Relaxed structures from a DFT study of SiHCl3 adsorbed on Si-terminated NbSi2(10-12) precovered with 13.7 Si per nm²

They can include metastable forms and reference structures, such as a clean host or a free molecule. Learned potentials proposed many of the starting structures, and made any amorphous part.

A slab (Cl3HNb27Si82), relaxed in rev-vdW-DF2 with the first 45 atoms held:
113
Lattice="14.3393 0 0 -4.658 10.7008 0 0 0 27.5" pbc="T T F"
Si 10.837 1.617 6
Si 6.56 2.243 6.037
Si -0.275 5.184 6
Si 9.787 5.81 6.037
Si 2.952 8.751 6
Si -1.325 9.377 6.037
Si 13.782 0.504 6.487
Si 2.67 4.071 6.487
Si 5.897 7.638 6.487
Nb 8.364 0.541 6.881
Si 4.105 1.081 6.863
Nb 11.592 4.108 6.881
Si 7.332 4.648 6.863
Nb 0.479 7.674 6.881
Si 10.559 8.215 6.863
Nb 0.284 2.986 7.313
Nb 3.511 6.553 7.313
Nb 6.738 10.12 7.313
Nb 1.702 0.082 7.744
Nb 4.929 3.648 7.744
Nb 8.156 7.215 7.744
Si 9.119 3.031 7.763
Si -1.993 6.598 7.763
Si 1.234 10.165 7.763
Si 12.238 1.901 8.138
Si 1.126 5.468 8.138
Si 4.353 9.035 8.138
Si 6.803 2.023 8.588
Si 2.526 2.649 8.626
Si 10.03 5.59 8.588
Si 5.753 6.216 8.626
Si -1.082 9.157 8.588
Si 8.981 9.783 8.626
Si 9.748 0.911 9.076
Si -1.364 4.478 9.076
Si 1.863 8.045 9.076
Nb 4.331 0.947 9.47
Si 0.071 1.487 9.451
Nb 7.558 4.514 9.47
Si 3.298 5.054 9.451
Nb 10.785 8.081 9.47
Si 6.525 8.621 9.451
Nb 10.589 3.393 9.901
Nb -0.523 6.96 9.901
Nb 2.704 10.526 9.901
Nb 11.998 0.482 10.328
Si 5.082 3.427 10.307
Nb 0.889 4.068 10.346
Si 8.329 7.013 10.329
Nb 4.114 7.634 10.32
Si -2.808 10.551 10.319
Si 8.213 2.276 10.698
Si 11.465 5.841 10.704
Si 0.313 9.426 10.7
Si 5.942 5.976 11.14
Si 2.789 2.443 11.171
Si 12.856 3.057 11.156
Si 1.728 6.638 11.161
Si 9.243 9.548 11.174
Si 4.93 10.17 11.188
Si 9.01 4.888 11.607
Si 5.751 1.34 11.669
Si -2.139 8.413 11.659
Nb 0.312 1.327 12.122
Si 10.41 1.903 12.109
Nb 3.541 4.957 12.067
Si -0.748 5.502 12.117
Si 2.491 9.037 12.105
Nb 6.744 8.486 12.154
Nb 3.335 0.242 12.417
Nb 6.584 3.791 12.4
Nb 9.771 7.345 12.516
Si 12.216 0.188 12.907
Si 1.229 3.774 12.881
Nb 11.208 4.431 12.926
Si 4.216 7.473 12.918
Nb 0.085 8.034 12.918
Nb 7.995 0.863 12.961
Si 7.473 6.149 13.084
Si 4.281 2.689 13.253
Si -3.552 9.687 13.368
Si 8.856 3.311 13.538
Si 12.781 2.502 13.572
Si 1.003 10.435 13.557
Si 1.709 6.023 13.671
Si -2.217 6.793 13.751
Si 5.33 10.124 13.825
Si 8.46 8.687 14.366
Si 1.575 1.942 14.457
Si 4.364 5.614 14.533
Si 6.007 7.668 14.618
Si -1.51 9.763 14.733
Si 13.974 0.356 14.776
Si 6.761 4.757 14.932
Si 3.801 1.347 15.213
Si 8.775 6.26 15.177
Si 1.469 7.869 15.198
Si 0.783 4.19 15.282
Si 3.242 9.545 15.25
Si -1.738 4.034 15.384
Si 6.683 0.819 15.532
Si 8.807 1.932 15.5
Si 10.051 4.201 15.504
Si -0.964 7.669 15.622
Si 10.781 0.639 15.794
Si 2.458 5.819 16.131
Si 12.82 1.751 16.388
Si 5.294 9.16 16.384
H 10.442 8.453 16.459
Si 10.373 8.621 17.926
Cl 8.43 8.97 18.473
Cl -2.812 10.222 18.47
Cl 11.042 6.92 18.842

A slab (Cl3HNb27Si82), relaxed in rev-vdW-DF2 with the first 45 atoms held:
113
Lattice="14.3393 0 0 -4.658 10.7008 0 0 0 27.5" pbc="T T F"
Si 10.837 1.617 6
Si 6.56 2.243 6.037
Si -0.275 5.184 6
Si 9.787 5.81 6.037
Si 2.952 8.751 6
Si -1.325 9.377 6.037
Si 13.782 0.504 6.487
Si 2.67 4.071 6.487
Si 5.897 7.638 6.487
Nb 8.364 0.541 6.881
Si 4.105 1.081 6.863
Nb 11.592 4.108 6.881
Si 7.332 4.648 6.863
Nb 0.479 7.674 6.881
Si 10.559 8.215 6.863
Nb 0.284 2.986 7.313
Nb 3.511 6.553 7.313
Nb 6.738 10.12 7.313
Nb 1.702 0.082 7.744
Nb 4.929 3.648 7.744
Nb 8.156 7.215 7.744
Si 9.119 3.031 7.763
Si -1.993 6.598 7.763
Si 1.234 10.165 7.763
Si 12.238 1.901 8.138
Si 1.126 5.468 8.138
Si 4.353 9.035 8.138
Si 6.803 2.023 8.588
Si 2.526 2.649 8.626
Si 10.03 5.59 8.588
Si 5.753 6.216 8.626
Si -1.082 9.157 8.588
Si 8.981 9.783 8.626
Si 9.748 0.911 9.076
Si -1.364 4.478 9.076
Si 1.863 8.045 9.076
Nb 4.331 0.947 9.47
Si 0.071 1.487 9.451
Nb 7.558 4.514 9.47
Si 3.298 5.054 9.451
Nb 10.785 8.081 9.47
Si 6.525 8.621 9.451
Nb 10.589 3.393 9.901
Nb -0.523 6.96 9.901
Nb 2.704 10.526 9.901
Nb 11.998 0.481 10.327
Si 5.082 3.427 10.307
Nb 0.889 4.067 10.346
Si 8.329 7.013 10.33
Nb 4.114 7.634 10.32
Si -2.808 10.551 10.319
Si 8.213 2.276 10.698
Si 11.465 5.841 10.704
Si 0.313 9.426 10.7
Si 5.942 5.976 11.14
Si 2.789 2.442 11.171
Si 12.856 3.057 11.156
Si 1.728 6.638 11.162
Si 9.243 9.548 11.174
Si 4.93 10.169 11.188
Si 9.009 4.888 11.607
Si 5.751 1.34 11.669
Si -2.139 8.413 11.659
Nb 0.312 1.327 12.121
Si 10.41 1.903 12.109
Nb 3.541 4.957 12.067
Si -0.748 5.501 12.117
Si 2.491 9.037 12.104
Nb 6.744 8.486 12.154
Nb 3.335 0.241 12.417
Nb 6.584 3.791 12.4
Nb 9.771 7.345 12.516
Si 12.217 0.188 12.908
Si 1.229 3.774 12.881
Nb 11.208 4.431 12.926
Si 4.216 7.473 12.918
Nb 0.085 8.034 12.918
Nb 7.995 0.862 12.96
Si 7.473 6.148 13.085
Si 4.281 2.689 13.253
Si -3.552 9.688 13.368
Si 8.856 3.31 13.537
Si 12.781 2.502 13.572
Si 1.004 10.434 13.557
Si 1.708 6.023 13.671
Si -2.217 6.793 13.751
Si 5.329 10.123 13.823
Si 8.461 8.686 14.368
Si 1.572 1.943 14.457
Si 4.362 5.615 14.534
Si 6.005 7.669 14.618
Si -1.512 9.762 14.733
Si 13.975 0.358 14.776
Si 6.758 4.756 14.932
Si 3.796 1.347 15.213
Si 8.771 6.257 15.182
Si 1.468 7.869 15.199
Si 3.241 9.544 15.247
Si 0.782 4.19 15.282
Si -1.74 4.031 15.385
Si 6.685 0.819 15.532
Si 8.807 1.932 15.5
Si 10.05 4.199 15.503
Si -0.966 7.668 15.622
Si 10.781 0.639 15.791
Si 2.455 5.82 16.132
Si 12.82 1.749 16.389
Si 5.292 9.161 16.386
H 10.443 8.452 16.46
Si 10.372 8.581 17.931
Cl 8.439 8.983 18.48
Cl -2.759 10.123 18.522
Cl 10.971 6.833 18.808

A slab (Cl3HNb27Si82), relaxed in rev-vdW-DF2 with the first 45 atoms held:
113
Lattice="14.3393 0 0 -4.658 10.7008 0 0 0 27.5" pbc="T T F"
Si 10.837 1.617 6
Si 6.56 2.243 6.037
Si -0.275 5.184 6
Si 9.787 5.81 6.037
Si 2.952 8.751 6
Si -1.325 9.377 6.037
Si 13.782 0.504 6.487
Si 2.67 4.071 6.487
Si 5.897 7.638 6.487
Nb 8.364 0.541 6.881
Si 4.105 1.081 6.863
Nb 11.592 4.108 6.881
Si 7.332 4.648 6.863
Nb 0.479 7.674 6.881
Si 10.559 8.215 6.863
Nb 0.284 2.986 7.313
Nb 3.511 6.553 7.313
Nb 6.738 10.12 7.313
Nb 1.702 0.082 7.744
Nb 4.929 3.648 7.744
Nb 8.156 7.215 7.744
Si 9.119 3.031 7.763
Si -1.993 6.598 7.763
Si 1.234 10.165 7.763
Si 12.238 1.901 8.138
Si 1.126 5.468 8.138
Si 4.353 9.035 8.138
Si 6.803 2.023 8.588
Si 2.526 2.649 8.626
Si 10.03 5.59 8.588
Si 5.753 6.216 8.626
Si -1.082 9.157 8.588
Si 8.981 9.783 8.626
Si 9.748 0.911 9.076
Si -1.364 4.478 9.076
Si 1.863 8.045 9.076
Nb 4.331 0.947 9.47
Si 0.071 1.487 9.451
Nb 7.558 4.514 9.47
Si 3.298 5.054 9.451
Nb 10.785 8.081 9.47
Si 6.525 8.621 9.451
Nb 10.589 3.393 9.901
Nb -0.523 6.96 9.901
Nb 2.704 10.526 9.901
Nb 11.998 0.482 10.327
Si 5.082 3.427 10.307
Nb 0.889 4.067 10.346
Si 8.33 7.013 10.329
Nb 4.114 7.634 10.32
Si -2.808 10.551 10.319
Si 8.213 2.276 10.698
Si 11.465 5.841 10.704
Si 0.313 9.426 10.7
Si 5.943 5.976 11.14
Si 2.789 2.443 11.171
Si 12.856 3.057 11.157
Si 1.728 6.638 11.162
Si 9.244 9.548 11.174
Si 4.931 10.17 11.188
Si 9.01 4.888 11.607
Si 5.752 1.34 11.669
Si -2.139 8.413 11.659
Nb 0.312 1.327 12.121
Si 10.41 1.903 12.109
Nb 3.541 4.957 12.067
Si -0.748 5.501 12.117
Si 2.491 9.037 12.105
Nb 6.744 8.486 12.154
Nb 3.335 0.242 12.417
Nb 6.584 3.791 12.401
Nb 9.772 7.345 12.517
Si 12.219 0.188 12.907
Si 1.229 3.775 12.881
Nb 11.208 4.431 12.926
Si 4.218 7.474 12.918
Nb 0.085 8.034 12.918
Nb 7.995 0.863 12.96
Si 7.473 6.149 13.083
Si 4.281 2.689 13.252
Si -3.552 9.688 13.367
Si 8.856 3.311 13.538
Si 12.78 2.501 13.573
Si 1.003 10.434 13.556
Si 1.709 6.024 13.671
Si -2.216 6.792 13.751
Si 5.332 10.125 13.823
Si 8.46 8.688 14.368
Si 1.576 1.942 14.456
Si 4.363 5.616 14.534
Si 6.009 7.67 14.618
Si -1.51 9.764 14.733
Si 13.977 0.358 14.776
Si 6.762 4.759 14.933
Si 3.801 1.348 15.212
Si 8.78 6.26 15.174
Si 1.467 7.869 15.2
Si 3.244 9.543 15.242
Si 0.783 4.191 15.282
Si -1.738 4.035 15.383
Si 6.685 0.816 15.532
Si 8.806 1.933 15.501
Si 10.052 4.2 15.504
Si -0.966 7.669 15.622
Si 10.779 0.639 15.794
Si 2.457 5.82 16.131
Si 12.818 1.752 16.385
Si 5.292 9.161 16.384
H 10.442 8.439 16.461
Si 10.361 8.608 17.928
Cl 8.412 8.953 18.46
Cl -2.833 10.212 18.481
Cl 11.026 6.909 18.851

A slab (Cl3HNb27Si82), relaxed in rev-vdW-DF2 with the first 45 atoms held:
113
Lattice="14.3393 0 0 -4.658 10.7008 0 0 0 27.5" pbc="T T F"
Si 10.837 1.617 6
Si 6.56 2.243 6.037
Si -0.275 5.184 6
Si 9.787 5.81 6.037
Si 2.952 8.751 6
Si -1.325 9.377 6.037
Si 13.782 0.504 6.487
Si 2.67 4.071 6.487
Si 5.897 7.638 6.487
Nb 8.364 0.541 6.881
Si 4.105 1.081 6.863
Nb 11.592 4.108 6.881
Si 7.332 4.648 6.863
Nb 0.479 7.674 6.881
Si 10.559 8.215 6.863
Nb 0.284 2.986 7.313
Nb 3.511 6.553 7.313
Nb 6.738 10.12 7.313
Nb 1.702 0.082 7.744
Nb 4.929 3.648 7.744
Nb 8.156 7.215 7.744
Si 9.119 3.031 7.763
Si -1.993 6.598 7.763
Si 1.234 10.165 7.763
Si 12.238 1.901 8.138
Si 1.126 5.468 8.138
Si 4.353 9.035 8.138
Si 6.803 2.023 8.588
Si 2.526 2.649 8.626
Si 10.03 5.59 8.588
Si 5.753 6.216 8.626
Si -1.082 9.157 8.588
Si 8.981 9.783 8.626
Si 9.748 0.911 9.076
Si -1.364 4.478 9.076
Si 1.863 8.045 9.076
Nb 4.331 0.947 9.47
Si 0.071 1.487 9.451
Nb 7.558 4.514 9.47
Si 3.298 5.054 9.451
Nb 10.785 8.081 9.47
Si 6.525 8.621 9.451
Nb 10.589 3.393 9.901
Nb -0.523 6.96 9.901
Nb 2.704 10.526 9.901
Nb 11.998 0.482 10.328
Si 5.082 3.427 10.307
Nb 0.889 4.068 10.346
Si 8.329 7.013 10.329
Nb 4.114 7.634 10.32
Si -2.808 10.551 10.319
Si 8.213 2.276 10.698
Si 11.465 5.841 10.704
Si 0.313 9.426 10.7
Si 5.942 5.976 11.14
Si 2.789 2.442 11.171
Si 12.856 3.057 11.156
Si 1.728 6.638 11.161
Si 9.243 9.548 11.174
Si 4.93 10.17 11.188
Si 9.01 4.888 11.607
Si 5.751 1.34 11.669
Si -2.139 8.413 11.659
Nb 0.312 1.327 12.122
Si 10.41 1.903 12.109
Nb 3.541 4.957 12.067
Si -0.748 5.502 12.117
Si 2.491 9.037 12.105
Nb 6.743 8.486 12.154
Nb 3.335 0.241 12.417
Nb 6.584 3.791 12.4
Nb 9.771 7.345 12.516
Si 12.216 0.188 12.907
Si 1.23 3.774 12.881
Nb 11.208 4.431 12.926
Si 4.216 7.473 12.918
Nb 0.085 8.034 12.918
Nb 7.995 0.863 12.961
Si 7.473 6.148 13.084
Si 4.281 2.689 13.253
Si -3.552 9.687 13.368
Si 8.856 3.311 13.538
Si 12.78 2.502 13.573
Si 1.003 10.435 13.557
Si 1.708 6.024 13.671
Si -2.217 6.793 13.751
Si 5.33 10.123 13.825
Si 8.46 8.687 14.366
Si 1.574 1.942 14.457
Si 4.363 5.615 14.534
Si 6.007 7.668 14.618
Si -1.511 9.763 14.733
Si 13.974 0.356 14.776
Si 6.76 4.756 14.931
Si 3.799 1.347 15.212
Si 8.771 6.26 15.179
Si 1.468 7.869 15.199
Si 0.783 4.191 15.281
Si 3.242 9.544 15.251
Si -1.738 4.035 15.383
Si 6.683 0.819 15.532
Si 8.807 1.932 15.5
Si 10.05 4.202 15.503
Si -0.964 7.668 15.622
Si 10.781 0.639 15.793
Si 2.457 5.82 16.131
Si 12.82 1.751 16.387
Si 5.294 9.161 16.385
H 10.443 8.446 16.462
Si 10.372 8.613 17.928
Cl 8.427 8.956 18.474
Cl -2.819 10.217 18.473
Cl 11.045 6.914 18.846
